DFT results

AlBN2 (P-3m1), at 4.5 GPa; PBE+D3(BJ); lattice constant a: 2.852 Å; lattice constant c: 12.35 Å; density: 2.511 g/cm³; mean distance to the nearest neighbour: 1.647 Å; shortest distance from Al to its first shell of neighbours: 1.647 Å; longest distance from Al to its first shell of neighbours: 1.647 Å
Ba₂SrZr₂SnO₉ (P3m1, no. 156), at 12 GPa; DFT-PBE; lattice constant a: 5.801 Å; lattice constant c: 7.092 Å; density: 6.487 g/cm³; mean distance to the nearest neighbour: 2.212 Å; shortest distance from O to its first shell of neighbours: 2.034 Å; longest distance from O to its first shell of neighbours: 2.062 Å
Mn₅NiSnGe (Amm2, no. 38), -1.5% uniaxial strain along [001]; DFT-PBE; lattice constant a: 4.222 Å; lattice constant b: 5.361 Å; lattice constant c: 9.077 Å; density: 8.483 g/cm³; mean distance to the nearest neighbour: 2.509 Å; shortest distance from Ni to its first shell of neighbours: 2.505 Å
hexagonal BN, +3% uniaxial strain along [0001]; r2SCAN+rVV10; lattice constant a: 2.502 Å; lattice constant c: 6.728 Å; density: 2.260 g/cm³; mean distance to the nearest neighbour: 1.444 Å; shortest distance from B to its first shell of neighbours: 1.444 Å; longest distance from B to its first shell of neighbours: 1.444 Å [measured: unstrained BN (hexagonal (h-BN), P63/mmc): a = 2.504, c = 6.666 Å; unstrained BN (hexagonal, P63/mmc): density = 2.25 g/cm³ (theoretical)]